First-principles data

PBEsol run on Sc3RhIn3Si2 in P-62m finished: intrinsic resistivity at 300 K = 32 μΩ cm
r2SCAN+D3(BJ) run on rhombohedral Cs3K2AuSb2 in R-3m finished: V/N = 40 A^3/atom